## GaN, Tc dopant on a Ga site, charge +2, spin 1, about C3v symmetry, nucleus: Ga with 4 N at 1.94 to 1.95 Å, 5.24 Å from the atom with the most spin
r²SCAN on HSE06 geometries results
⁶⁹Ga quadrupole coupling constant: -1.78 MHz
net unpaired spin inside the atomic Voronoi polyhedron: 0.000 electrons